Calculations on Ga3AlTeSe3 (Cm) with r2SCAN+D4 yield a ΔE_f of -0.65 eV/atom.